Simulation summary

MS0 gives Hf1 Ni1 O6 Sr2 [P4/mmm] a largest spin moment on one atom of 0.734 μB.
r2SCAN meta-GGA gives rutile magnesium difluoride (-1% biaxial strain in the (001) plane) a strain normal to the (001) plane of 0.650 %.
DFT (PBEsol) predicts that Mg2 Pb1 S4 Sn1 [P2/m] has a lowest optical phonon at the zone centre (negative if imaginary) of 50.86 cm⁻¹.
GLLB-SC predicts that Al2 S4 Te1 [C2/m] (+4.5% shear strain between [010] and [100]) has a computed band gap of 2.7 eV.
DFT (PBEsol) gives Bi1 Nb1 O6 Pb2 [C2/m] a volume of 15 Å³ per atom.
DFT (PBEsol) predicts that hafnium germanate [Cmmm] has a static dielectric constant of 20.
HISS gives Ag1 In2 Ni1 Pd2 [P3m1] (-1% biaxial strain in the (11-20) plane) a density of states within about 0.2 eV of the Fermi level of 0.301 states/eV per atom, an energy relative to the unstrained cell of 1.741 meV/atom and a mean in-plane stress, positive in tension of -2.071 GPa.
DFT (PBEsol) predicts that Lu2 Nb1 O7 Sc1 [Cm] (on the lattice of Lu2AlNbO7) (remark: doubtful: two programs disagree under PBEsol) has a mean electron effective mass of 2.60 electron masses.
DFT (PBEsol) gives Bi1 N1 Te2 U2 [P-4m2] a computed band gap of 0.0 eV.
mBEEF predicts that Ca1 Ge1 Li2 Se4 [I-42m] (remark: doubtful: it relaxed to a cell whose proportions differ from the given one's by over 8%) has a volume of 23 Å³ per atom.
HSE06 hybrid DFT predicts that Mn2 S8 Ti1 V1 [P-1] (remark: doubtful: it includes the strain energy of another functional's geometry) has an energy relative to the P-1 order with 67% unlike pairs of 0.152 meV/atom.
SOGGA predicts that Mg2Cd2SeTe3 [Amm2] has a computed smallest direct gap of 1.166 eV.